First-principles data

At the r2SCAN level, a V_O–S pair near the orthorhombic Hf₀.₅Zr₀.₅O₂(100)/amorphous SiO₂ heterointerface (0.3 Å into the orthorhombic Hf0.5Zr0.5O2 from interface 1) (remark: one site in one model; a metastable level in HSE06; the same calculation in HSE06 missed its lab check) shows an ε(+2/+1) − E_VBM (orthorhombic Hf₀.₅Zr₀.₅O₂) of 2.09 eV and an ε(+1/0) − E_VBM (orthorhombic Hf₀.₅Zr₀.₅O₂) of 1.47 eV.

At the r²SCAN on r²SCAN+rVV10 geometries level, reacted Pt(MeCp)Me3 (split into C8H13Pt (on Ga and N) and CH3 (on Ga)) on clean GaN(101̄0) surface (coverage 1.01 per nm²) (remark: other products may be lower) shows an adsorbate-induced vacuum level shift relative to the adsorbate-free surface of -1.01 eV.

According to rev-vdW-DF2, the reaction Ni(CH2CHCH2)(Cp)* → Ni(cyclo[CCHCHCHCH])(CH2CHCH2)* + H* on Al/Ni-terminated NiAl(110) precovered with 10.7 H per nm² (0.94 nm² cell) (remark: this method missed its lab check on clean surfaces' barriers) has an E_TS − E_IS, with the adsorbed reactant as initial state of 1.12 eV, an apparent activation barrier, referenced to the gas-phase reactant of 0.57 eV and a coverage-induced shift of the transition-state energy from its clean-surface value, both relative to the gas phase of 0.38 eV.

At the r²SCAN+rVV10 level, the reaction Al-O + H2 → Al-H + H-O of one molecule with one Al-O bond in amorphous HfAl2O5 (at one 1.82 Å bond picked as typical, with the attacked Al bonded to 5 O, and the leaving O to 3 Al at angles of 98° and 132° to the bond, in the product) (remark: a learned potential made the glass; other bonds change too; the attacked bond doesn't fully break) shows a net atomic charge on the attacked Al (Bader) of 2.48 e, a net Bader charge on the departing O of -1.50 e, a Bader charge on the attacking H atom of the molecule of -0.77 e and an AIM charge on the hydrogen atom being transferred of 0.63 e.

At the r²SCAN+rVV10 level, one K atom on a free-standing 1H-MoSe₂ sheet with a MoSe3 vacancy complex cut from the top side, three Se neighbours of the missing Mo being absent (at the transition state for passing through) shows a z coordinate relative to the sheet's mid-plane of -0.51 Å, a Bader charge of K of 0.73 e, a m_Hirshfeld(K) of 0.02 μB, a total spin moment M_tot of 1 μB, a shortest K-Se distance of 2.88 Å and a shortest K-Mo distance of 3.27 Å.

At the r2SCAN level, an O atom (neighbours Ga at 1.91 Å (which has 6 O), Ga at 1.98 Å (5 O), In at 2.05 Å (5 O), In at 2.55 Å (6 O); 2.38 Å from the defect) at an O vacancy holding one H (charge -1; as H on metal; the missing O was bonded to 2 In and 1 Ga; nearest metals Ga at 1.9 Å, In at 2.1 Å, In at 2.3 Å, In at 3.2 Å and Ga at 3.3 Å) in amorphous indium gallium oxide with an atomic In:Ga ratio of 2:1 (remark: not checked against measurements; a learned potential made the glass; metals trap two of the electrons, and in HSE06 such forms are almost never as stable as charge +1; without the cell's charged background, about 0.2 eV higher per unit of positive charge; with the core hole its sign may differ) shows an O 1s XPS binding energy shift (initial-state approximation) referenced to the mean of all O sites in the defect-free film of -0.20 eV and an initial-state O 1s core-level binding energy shift relative to the same atom in the defect-free structure of 0.55 eV.

At the PBEsol on HSE06 geometries level, Ag in an interstitial position in 4H-SiC (4H polytype, charge 0, spin 1/2, about Cs symmetry, nucleus: Si with 4 C at 1.87 to 1.90 Å and 1 Si at 2.55 Å, 2.55 Å from the atom with the most spin, mean of 2 alike) (remark: this charge is never the stable one; the isotropic part lacks core polarization) shows an isotropic part of the ²⁹Si hyperfine tensor of -30.3 MHz and a ²⁹Si dipolar hyperfine coupling T (A∥ = a_iso + 2T) of -0.82 MHz.

According to r2SCAN, antipolar orthorhombic (Pbca) HfO2 with Al on 6.25% of the cation sites and Nb on 6.25% of the cation sites (clamped to the polar phase's (001) plane at +2% biaxial strain, in its own lowest orientation, one quasi-random Hf28Al2Nb2O64 cell) (remark: not checked against measurements) has an excess energy over the monoclinic thin film of 107.4 meV per formula unit.